DFT results

Formula & Space group & Method & Wavelength (dip in reflectance) [nm] & Reflectance (dip in reflectance) [%] \\
\hline
Ga$_{4}$Mg$_{2}$Sc$_{3}$ & C2/m & r²SCAN & 480 & 46 \\
AuNiO$_{2}$ & R$\bar{3}$m & r2SCAN+U & 620 & 11 \\